compound & case & theory & remark & log₁₀ D$_{eff}$ (cm² s⁻¹) at 100 °C, accounting for trapping in charge state 0, with the Fermi level at the conduction-band minimum & log₁₀ D$_{eff}$ (cm² s⁻¹) at 200 °C, accounting for trapping in charge state 0, with the Fermi level at the conduction-band minimum & log₁₀ D$_{eff}$ (cm² s⁻¹) at 300 °C, accounting for trapping in charge state 0, with the Fermi level at the conduction-band minimum & log₁₀ D$_{eff}$ (cm² s⁻¹) at 400 °C, accounting for trapping in charge state 0, with the Fermi level at the conduction-band minimum \\
\hline
an O vacancy in amorphous InGaZnO4 of low density (5.53 g/cm³) & 168-atom sample no. 3 & DD-PBE0 + transition-state theory with r2SCAN prefactors & a learned potential made the glass; not checked against measurements; corrected for the glass's own relaxation & -27.3 & -21.5 & -17.7 & -14.9 \\